Calculated properties

crystal  system  theory  remark  core-level O 1s binding energy (from the vacuum level of the adsorbate-free surface, calibrated to one measured line) [eV]  core-level O 1s binding-energy shift (relative to the substrate's own line) [eV]
silanol-terminated SiO2 (α-cristobalite, (101) face) with 4.9 single ≡Si–OH sites per nm²  O atom (in ClH2HfO2; bonded to H and Hf; one of 2 alike) of the adsorbed product of the step O-HfCl2(OH)* + H2O → O-HfCl(OH)2* + HCl (earlier: HfCl4 binds at O-H and loses Cl as HCl, then H2O replaces the grafted group's Cl with OH, releasing HCl), coverage 0.61 per nm²  HSE06 ΔSCF on r2SCAN+rVV10 geometries  its lab check passed, but had no case like this; the product may have lower forms  537.91  -0.04